1. CH₃CH(CH₃)NCCH₃* → CH₃CH(CH₃)NCCH₂* + H* on Al/Cu-terminated η2-CuAl(001) (axes b < c < a): rev-vdW-DF2 breaking C-H bond distance at the TS 1.72 Å, rigid-slab imaginary frequency at the first-order saddle point, given as a positive number 762 cm⁻¹, net QTAIM charge on the adsorbate in the transition state -1.66 e, zero-point energy correction to the forward activation energy -0.19 eV